Computed values

DFT-HSE06 run on monoclinic PtRh₆ (space group No. 12), under uniaxial strain of -0.8% in the [010] direction finished: atomic volume = 13.7 Å³/atom
optPBE-vdW run on rhombohedral CuOsO₃ (space group No. 148) (remark: doubtful: it relaxed to a cell whose proportions differ from the given one's by over 8%) finished: density of states N(E) averaged over approximately EF ± 0.2 eV = 0.750 states/eV per atom
DFT-r2SCAN run on Hg2CrAl3O8 (space group R-3m) (remark: doubtful) finished: directionally averaged hole effective mass (harmonic mean) = 3.242 m_e
PET-OMAD-S (machine-learned potential) run on ZrCoSi (space group Pnma), -1.5% biaxial strain in the (100) plane finished: E(ε) − E(0) = 6.769 meV/atom, mean in-plane stress σ∥ (positive = tensile) = -4.860 GPa
DFT-r2SCAN run on rhombohedral K₅H₄F (space group No. 166) finished: a = 3.937 Å, lattice parameter c = 48.22 Å, ρ_calc = 1.681 g/cm3, mean NN distance = 2.775 Å
HSE06+D3 run on tetragonal germanium disulphide (GeS₂) (space group No. 137), under uniaxial strain of +3% in the [001] direction finished: calculated band gap = 2.41 eV; vs lab value: unstrained GeS2 (amorphous): optical gap 3.15 eV
r2SCAN+SOC run on hexagonal Sn₃GaPd₂Sc₃ (space group No. 174) finished: density of states N(E) averaged over approximately EF ± 0.2 eV = 0.487 states/eV per atom
DFT-PBEsol run on rock-salt lutetium monobismuthide, under uniaxial strain of -1.5% in the [001] direction finished: lowest optical phonon frequency at Γ (imaginary shown as negative) = 118.8 cm^-1
SevenNet-l3i5 (machine-learned potential) run on Sb2SO6 (space group Ccce) finished: heat of formation = -1.21 eV atom⁻¹
RPA@r2SCAN run on tetragonal SnNi₂Ir (space group No. 123) (remark: doubtful: it includes the strain energy of another functional's geometry) finished: heat of formation = -0.18 eV atom⁻¹
DFT-PBEsol run on tetragonal MgCa₂GeN (space group No. 123) finished: elastic constant C44 = 60.04 GPa, Poisson's ratio (Voigt–Reuss–Hill average) = 0.209, longitudinal sound speed in the polycrystalline material = 6.267 km s⁻¹, shear sound speed (polycrystalline) = 3.801 km s⁻¹, Debye temperature from elastic wave velocities = 465.8 K
DFT-r2SCAN run on orthorhombic GaInPAs (space group No. 25), (001)-plane biaxial strain: +0.8% finished: atomic volume = 24.4 Å³/atom
DFT-r2SCAN run on Y2WMoSi2C (space group Cm), +1% uniaxial strain along [001] finished: atomic volume = 17.7 Å³/atom
LAK run on Sr4Al2Ge2AsP (space group Pm) finished: energy at which optical absorption first reaches 10 per micrometre = 1.105 eV, R at 589 nm = 33.70 %, refractive index at 589 nm = 3.408, refractive index at 193 nm = 1.326, k (193 nm) = 1.751
r2SCAN+rVV10 run on tetragonal MoCu₂Se₄ (space group No. 121), +1.2% [100]/[001] shear strain finished: median optical excitation energy = 3.434 eV, E(ε) − E(0) = 0.134 meV/atom, stress in shear = 0.148 GPa
vdW-DF2 run on cubic Rb₂SiH₆ (space group No. 225) finished: calculated smallest direct gap = 2.691 eV